r²SCAN+rVV10 gives tetragonal P42/nmc ZrO$_{2}$ (clamped to the polar phase's (011) plane at -1% biaxial strain, in its own lowest orientation) a mean Bader net atomic charge on zirconium of 2.70 e and a mean Bader net atomic charge on oxygen of -1.35 e.